DFT results

| crystal | case | theory | remark | free-surface segregation energy, ΔE_seg^FS, relative to substitutional solute in bulk Mo, with the solute where cleavage leaves it (negative = segregation favored) [eV] |
|---|---|---|---|---|
| Ta at the Σ13 symmetric tilt grain boundary of bcc Mo with boundary plane (431) and tilt axis [-111] | one solute atom per 1.01 nm² | r2SCAN meta-GGA | not checked against measurements | 0.03 |